Calculated properties

At the r2SCAN for the defects, against the other code's G0W0 band edges level, Ba$_2$OTe [No. 129] shows a p-type pinning level above the G0W0 valence band edge of 0.93 eV and an n-type pinning energy below the G0W0 conduction band minimum of -0.87 eV.